Task: estimate the r2SCAN+rVV10 result for Cu4HfTe4 (No. 121).
Answer: bulk modulus K 60 GPa

Task: estimate the G0W0@r2SCAN result for CsAlO2 (Fd-3m).
Answer: calculated smallest vertical QP gap minus fundamental QP gap (G₀W₀ without e–h interaction) 0.01 eV